MoO(OH)F2* → MoO2F2* + H* on Mo(110) was studied in rev-vdW-DF2, where its breaking O-H bond distance at the TS equals 1.28 Å, its magnitude of the imaginary frequency at the transition state in the rigid-slab approximation equals 1459 1/cm, its Q_ads^TS (Bader, net) equals -1.88 e and its ΔZPE‡ (forward) equals -0.19 eV.
the reaction H2O* + F* → HF* + OH* on Ir(211) was studied in rev-vdW-DF2 (remark: the saddle is mainly another motion than the bond's breaking), where its breaking O-H bond distance at the TS equals 1.08 Å, its length of the forming H-F bond in the transition state equals 1.33 Å, its magnitude of the imaginary frequency at the transition state in the rigid-slab approximation equals 108 1/cm, its Q_ads^TS (Bader, net) equals -0.54 e and its ΔZPE‡ (forward) equals -0.03 eV.
Within rev-vdW-DF2, the reaction H2O* → OH* + H* on Ru(0001) precovered with 11.8 O per nm² (1.02 nm² cell) is found to have a breaking O-H bond distance at the TS of 1.57 Å, a magnitude of the imaginary frequency at the transition state in the rigid-slab approximation of 859 1/cm, a Q_ads^TS (Bader, net) of -0.30 e and a ΔZPE‡ (forward) of -0.22 eV.